Crystal & Space group & Functional & Remark & Energy of mixing from Si5C3Ge2 and Si5C3Sn2 in the Cm structure [meV/atom] \\
\hline
Si5C3SnGe & Cm & SCAN & doubtful: it includes the strain energy of another functional's geometry & 23.84 \\